DFT results

Calculations on CrIrAl2 [Fm-3m] with r²SCAN yield an average Bader volume per Cr atom of 12.6 Å³, an average Bader volume per Ir atom of 31.1 Å³ and an average Bader volume per Al atom of 5.6 Å³. With r2SCAN+rVV10, we obtain for C₁₁H₁₅ClN₄O₂ [P1̄, triclinic] an electron occupation of the 2p subshell per nitrogen atom of 3.0, a VBM-referenced center of mass of the occupied N 2p partial DOS of -4.75 eV, an electron occupation of the 3p subshell per chlorine atom of 5.0 and a VBM-referenced center of mass of the occupied Cl 3p partial DOS of -3.41 eV. Calculations on LaFeCuAl₅ [Imm2, orthorhombic] with r²SCAN yield a cell volume per atom of 18 Å3/atom. Calculations on Ti₃TeO₈ [P1, triclinic] with r2SCAN with spin–orbit coupling yield a valence-band spin splitting of 0.00 meV and a conduction-band spin splitting of 20 meV. With r²SCAN, we obtain for Sc₂Pt₂Zn₃ [C2/m, monoclinic] a cell volume per atom of 17 Å3/atom. Calculations on Ba₂Ca [Pnma, orthorhombic] with r²SCAN yield a formation energy of 0.0 eV per atom. Calculations on Pa₂Os₂In [P4/mbm, tetragonal] with r²SCAN yield a volume-normalised absorption cross-section of a small spherical particle in water over 400–700 nm of 10 μm²/μm³ and a volume-normalised absorption cross-section of a small spherical particle in water over 700–1350 nm of 3.1 μm²/μm³. With r2SCAN with spin–orbit coupling, we obtain for Ti₂OsPdSb₂ [I4̄2d, tetragonal] a valence-band spin splitting of 0.00 meV and a conduction-band spin splitting of 0.00 meV. With r²SCAN, we obtain for Co3Ni2Rh [Fddd] a mean Bader effective charge QB of Co of 0.21 e, a mean Bader effective charge QB of Ni of -0.07 e and a mean Bader effective charge QB of Rh of -0.49 e. With r2SCAN shifted to the HSE06 gap with spin–orbit coupling, we obtain for CaLa₂Te₄ [I4̄2d, tetragonal] a refractive index perpendicular to the c axis at 589 nm of 3.74 and an index of refraction along c at a wavelength of 589 nm of 3.79. Calculations on Sr2Ca2As2O [I4/mmm] with HSE yield a calculated smallest valence-to-conduction band separation at the same k-point of 1.77 eV and a calculated SOC-corrected band gap of 1.67 eV. With r2SCAN+U, we obtain for Ca₂MnScO₆ [P2₁/c, monoclinic] a mean Bader effective charge QB of Ca of 1.60 e, a mean Bader effective charge QB of Mn of 2.05 e, a mean Bader effective charge QB of Sc of 2.06 e and a mean Bader effective charge QB of O of -1.22 e. Calculations on C15H14O7 [P21] with r2SCAN+rVV10 yield a calculated smallest valence-to-conduction band separation at the same k-point of 3.36 eV. Calculations on La₃Mg₂Ag₃In [Amm2, orthorhombic] with r²SCAN yield a real relative permittivity (n² − k²) at 633 nm of -8.6 and an imaginary permittivity ε″ at 633 nm of 19. With r2SCAN+U, we obtain for Mn3(PO4)2 [P21/c] a modulus of elasticity in shear of 37.7 GPa, an elastic modulus of 99.0 GPa, a Poisson's ratio of 0.31, a calculated density of 3.67 g/cm3, a bulk modulus B of 83.5 GPa and a universal anisotropy index A^U of 0.63. In the lab, Mn3(PO4)2 (phase not stated) shows a density of 3.798 g/cm³ (X-ray cell). With r²SCAN, we obtain for Y₃Ni₂Ga₉ [Immm, orthorhombic] a density of states at the Fermi level of 0.30 per eV per atom.